Calculated properties

1. CuZn₂InSe₄ [I-42m]: hybrid DFT (HSE06) atomic volume 24.0 Å³ per atom